DFT results

The reaction Ru(tmm)(CO)3 → Ru(tmm)(CO)2* + CO* (Ru(tmm)(CO)3 = tricarbonyl(trimethylenemethane)ruthenium) on clean TiC(100) surface (1.21 nm² surface unit cell) was studied in r²SCAN+rVV10 (remark: not checked against measurements), where its reaction energy from the separated reactants to the adsorbed products, with the surface annealed equals -1.46 eV.

Within HSE06-D3(BJ)//r²SCAN+rVV10, the reaction Ru(EtCp)2 → C14H17Ru* + H* (by C-H scission, and then H2O leaves to the gas; Ru(EtCp)2 = bis(ethylcyclopentadienyl)ruthenium) at a full inhibitor layer of 3-hexyne (bound by hexyne + H* → C6H11*; 2.7 per nm²), less one molecule per cell, on Mo native oxide, modeled as a-MoO3 with 4.1 OH/nm² (1.46 nm² surface unit cell) (remark: not checked against measurements; one patch of a glass that a learned potential made) is found to have a reaction energy with the products still adsorbed, referenced to the separated reactants of -0.73 eV and a ΔE, separated reactants → separated products of -0.01 eV.

The reaction O-H* + Hf(NO3)4 → O-Hf(NO3)3* + HNO3 at a full inhibitor layer of (dimethylamino)trimethylsilane (bound by SiMe3(NMe2) + H* → SiC3H9* + C2H7N; 2.5 per nm²), less one molecule per cell, on amorphous HfO2 with 6.7×10¹⁴ OH/cm² (1.19 nm² surface unit cell) was studied in r²SCAN+rVV10 (remark: not checked against measurements; from a constrained structure, not a true saddle; one patch of a glass that a learned potential made; the true top may be higher), where its transition-state energy relative to the separated reactants equals -0.93 eV, its activation barrier from the adsorbed state equals 1.35 eV and its shift of the transition-state energy by the inhibitor, inhibited less uninhibited surface, each at its best site equals 0.64 eV.

The reaction Co(C5H5)* + H2 → CoH* + CpH on methylated amorphous SiO2 (a model of SiOCH), with 2.8 Si-CH3 and 1.4 OH per nm², carrying the product of O-H* + CoCp2 → O-Co(C5H5)* + CpH (1.45 nm² cell) was studied in r²SCAN+rVV10 (remark: not checked against measurements; one patch of a glass that a learned potential made; the precursor's own reaction is doubtful; the slab may have a lower form), where its reaction energy with the products still adsorbed, referenced to the separated reactants equals 0.25 eV, its ΔE, separated reactants → separated products equals 2.10 eV and its desorption energy of the gaseous by-product equals 1.85 eV.

The reaction Hf(NMe2)4 → C8H23HfN4* + H* (by C-H scission; Hf(NMe2)4 = tetrakis(dimethylamido)hafnium) on 1 ML H(fcc)/Ru(0001) (1.01 nm² surface unit cell) was studied in r²SCAN+rVV10 (remark: not checked against measurements), where its reaction energy with the products still adsorbed, referenced to the separated reactants equals -0.44 eV.

The reaction MoOCl4 → MoCl4* + O* (in which further bonds part too) on TiN(111), with a full layer of F in the places of the next N (0.93 nm² cell) was studied in RPBE//r²SCAN+rVV10 (remark: not checked against measurements; other bonds change too; the path was followed in a higher electronic state), where its reaction energy from the separated reactants to the adsorbed products, with the surface annealed equals -1.47 eV.

Within ωB97M-V//r²SCAN+rVV10, the reaction O-H* + TiCl4 → O-TiCl3* + HCl at a full inhibitor layer of acetylacetone (enol) (bound by Hacac + OH* → C5H7O2* + H2O; 2.0 per nm²) on amorphous TiO2 with 4.1×10¹⁴ OH/cm² (1.46 nm² surface unit cell) (remark: not checked against measurements; from a constrained structure, not a true saddle; one patch of a glass that a learned potential made; the products lie above the transition state) is found to have a transition-state energy relative to the separated reactants of -0.70 eV and a shift of the transition-state energy by the inhibitor, inhibited less uninhibited surface, each at its best site of 0.28 eV.

The reaction MoF6 → MoF5* + F* at a full inhibitor layer of ethanol (bound by EtOH + OH* → C2H5O* + H2O; 5.4 per nm²), less one molecule per cell, on amorphous Al2O3 with 7.2×10¹⁴ OH/cm² (lateral cell area 1.11 nm², under 10 Pa of gas) was studied in transition-state theory on optB88-vdW//r²SCAN+rVV10 (remark: not checked against measurements; one patch of a glass that a learned potential made; the inhibitors move aside, over an unknown barrier; the slab has a lower form; with estimated vibrations), where its log k (base 10, k in s⁻¹) for the surface reaction from the adsorbed state at 400 °C equals 2.4.

Within transition-state theory on r²SCAN+rVV10, the reaction [C4H7O2]* + HfCp(NMe2)3 → NMe2* + [C4H7O2]Hf(C5H5)(NMe2)2* (HfCp(NMe2)3 = (cyclopentadienyl)tris(dimethylamido)hafnium) at a full inhibitor layer of butanoic acid (bound by nPrCOOH → C4H7O2* + ½ H2; 6.1 per nm²) on bare Cu(111) surface (lateral cell area 1.48 nm², under 10 Pa of gas) (remark: not checked against measurements; a surface atom is drawn up, over an unknown barrier; from a constrained structure, not a true saddle; the final products' energy is unknown; with estimated vibrations) is found to have a log10(net TOF / s⁻¹) at 150 °C, without competing reactions of -66.8, a log10(net TOF / s⁻¹) at 250 °C, without competing reactions of -54.5 and a log10(net TOF / s⁻¹) at 350 °C, without competing reactions of -46.2.

The reaction MoO2Cl2 → MoO2Cl* + Cl* (opening one of the surface's Si-Ge bonds) on Si-OH/Ge-H-terminated Si0.5Ge0.5(100), every dimer having OH on its Si and H on its Ge, on alternate sides of the row (1.22 nm² surface unit cell) was studied in optB88-vdW//r²SCAN+rVV10 (remark: r2SCAN+rVV10 missed its lab check on barriers; its electronic state is in doubt; one random arrangement of the alloy; other bonds change too), where its transition-state energy relative to the separated reactants equals -0.22 eV and its largest barrier from any local minimum along the path equals 1.10 eV.

The reaction Ru(tmm)(CO)3 → Ru(tmm)(CO)2* + CO* (Ru(tmm)(CO)3 = tricarbonyl(trimethylenemethane)ruthenium) at a full inhibitor layer of butanethiol (bound by BuSH → C4H9S* + ½ H2; 5.0 per nm²) on (2×1) oxygen-covered Mo(110) surface (½ ML in threefold sites) (lateral cell area 1.82 nm², under 10 Pa of gas) was studied in transition-state theory on rev-vdW-DF2//r²SCAN+rVV10 (remark: not checked against measurements; a higher saddle may lie on the way; with estimated vibrations), where its log10(net TOF / s⁻¹) at 150 °C, without competing reactions equals -36.3, its log10(net TOF / s⁻¹) at 250 °C, without competing reactions equals -29.6 and its log10(net TOF / s⁻¹) at 350 °C, without competing reactions equals -25.2.

The reaction C5H13O2Si* + H2O → C5H14O3Si + H* at a full inhibitor layer of trimethoxy(propyl)silane (bound by Si(nPr)(OMe)3 + H* → SiC5H13O2* + CH4O; 2.0 per nm²) on amorphous WO3 with an OH density of 4.1 nm⁻², as a model of native W oxide (lateral cell area 1.46 nm², under 10 Pa of gas) was studied in transition-state theory on HSE06-D3(BJ)//r²SCAN+rVV10 (remark: r2SCAN+rVV10 missed its lab check on layers' densities and losses; one patch of a glass that a learned potential made), where its log10(net TOF / s⁻¹) at 150 °C, without competing reactions equals -9.7, its log10(net TOF / s⁻¹) at 250 °C, without competing reactions equals -7.8, its log10(net TOF / s⁻¹) at 350 °C, without competing reactions equals -6.5 and its log10(net TOF / s⁻¹) at 450 °C, without competing reactions equals -5.5.

Within transition-state theory on rev-vdW-DF2//r²SCAN+rVV10, tetrakis(dimethylamido)hafnium adsorbed on a full inhibitor layer of (dimethylamino)trimethylsilane (bound by SiMe3(NMe2) → SiC5H14N* + ½ H2; 1.9 per nm²), less one molecule per cell, on bare Ir(111) surface (lateral cell area 1.59 nm², under 10 Pa of gas) (remark: not checked against measurements; with estimated vibrations) is found to have a base-10 logarithm of the equilibrium fractional coverage of the intact adsorbate at 250 °C, without reactions of 0.0.

Bis(1-dimethylamino-2-propoxo)copper adsorbed on amorphous Si3N4 with 4.3 NH2 and 4.3 NH per nm² (2.33 nm² cell) was studied in r²SCAN+rVV10 (remark: one patch of a glass that a learned potential made; the slab has a lower form), where its adsorption-induced dipole moment per cell, positive if its positive end points away from the surface equals 0.05 e Å, its ΔZPE for adsorption equals 0.04 eV and its harmonic entropy change of adsorption, ΔS_ads(250 °C, 1 bar) equals -203 J/(mol K).

Within transition-state theory on r²SCAN+rVV10, the reaction [C6H5N]H* + SiH3(NSi2H6) → [C6H5N]SiH3* + disilazane at a full inhibitor layer of aniline (bound by aniline → C6H6N* + ½ H2; 2.7 per nm²) on bare W(110) surface (lateral cell area 1.48 nm², under 10 Pa of gas) (remark: not checked against measurements; from a constrained structure, not a true saddle; with estimated vibrations) is found to have a log10 of the frequency factor for reaction of the adsorbed molecule in s⁻¹ at 250 °C of 7.6 and a log k (base 10, k in s⁻¹) for the surface reaction from the adsorbed state at 250 °C of 5.7.

Within rev-vdW-DF2//r²SCAN+rVV10, the reaction hexyne → C6H10* (in which its C bonds to the surface's N; hexyne = 3-hexyne) on bare cubic TaN(100), distorted (1.54 nm² cell) (remark: r2SCAN+rVV10 missed its lab check on barriers; a structure isn't fully relaxed; its electronic state is in doubt; the ideal slab's distortion is peculiar to this cell) is found to have an activation barrier from the adsorbed state of 1.35 eV and a transition-state energy relative to the separated reactants of -0.72 eV.

Within r²SCAN+rVV10, the reaction Ru(tmm)(CO)3 → Ru(tmm)(CO)2* + CO* (Ru(tmm)(CO)3 = tricarbonyl(trimethylenemethane)ruthenium) on uncovered t-W2N(001), β-Mo2N prototype (1.46 nm² surface unit cell) (remark: an unconfirmed saddle; the saddle may be that of another motion; the slab has a lower form) is found to have a Ru–C separation at the saddle point for the bond that breaks of 3.26 angstrom and a lower bound on the saddle-point imaginary frequency of 18 1/cm.

Within transition-state theory on ωB97M-V//r²SCAN+rVV10, H2 adsorbed on Si(100)-(2×1), with one H on each dimer atom, carrying the product of Ru(chd)(CO)3 → Ru(chd)(CO)2* + CO (lateral cell area 1.18 nm², under 10 Pa of gas) (remark: not checked against measurements) is found to have a base-10 logarithm of the equilibrium fractional coverage of the intact adsorbate at 250 °C, without reactions of -7.3.

The reaction C4H9S* → C4H8 + SH* at a full inhibitor layer of butanethiol (bound by BuSH + OH* → C4H9S* + H2O; 5.7 per nm²) on wurtzite CoO(0001) with 5.7 bridging OH per nm² (a model of cobalt's native oxide) (1.40 nm² cell) was studied in transition-state theory on optB88-vdW//r²SCAN+rVV10 (remark: r2SCAN+rVV10 missed its lab check on layers' densities and losses; a lower path may exist; a structure isn't fully relaxed; this method nearly closes the oxide's gap), where its forward activation energy from the Arrhenius equation at 250 °C equals 1.79 eV, its base-10 logarithm of the forward rate constant in s⁻¹ at 250 °C equals -3.5 and its log10(k_−1/s⁻¹) for the reverse step at 250 °C equals 2.4.